Crystal, Symmetry, System, Method, Remark, Result
K4TeO5, "P-1, no. 2", -, HSE06, -, calculated VBM–CBM gap 3.62 eV
Cu3Au3Nb2Se8, P222, -, HSE06, -, calculated Eg^dir 1.90 eV
CaPb4Te5, I4/mmm, -, r²SCAN+rVV10, -, calculated VBM–CBM gap 1.27 eV
La2Ti4O11, "P2_1, no. 4", -, r2SCAN, -, bulk modulus B 171 GPa
Ca4ZrN3, "P2_1/m, no. 11", -, r2SCAN, -, E_f -1.17 eV per atom
GaZr7N8, Fm-3m, -, r2SCAN, -, G 129 GPa; modulus of elasticity 331 GPa
Ac2Si2O7, "Pnma, no. 62", temperature: 300, r2SCAN, -, c-axis lattice thermal conductivity at room temperature from the Boltzmann transport equation with r2SCAN 0.72 W m-1 K-1
ScHSe, "P-6m2, no. 187", -, r2SCAN, -, net magnetic moment μ 0.00 Bohr magnetons per atom
Cu2Ta3NbO11, "P2_1, no. 4", -, r²SCAN+U, -, bulk modulus B 181 GPa
MgSi10C10, "R3m, no. 160", -, PBEsol, -, atomic volume 10.6 Å³/atom
Ni2(SeO3)ClF, "P2_12_12_1, no. 19", temperature: 300, Boltzmann equation in the hybrid HSE06, without scattering by spins, "average lattice thermal conductivity at room temperature from the Boltzmann transport equation (HSE06) 1.40 W m-1 K-1; HSE06 Boltzmann-transport lattice thermal conductivity κl along the poorest-conducting direction at room temperature 1.02 W m-1 K-1; ratio of κL along the most conductive direction to that along the least conductive at room temperature (Boltzmann transport, HSE06) 1.59"
BONH2, P21/m, -, HSE06+D3, -, net magnetic moment μ 0.00 Bohr magnetons per atom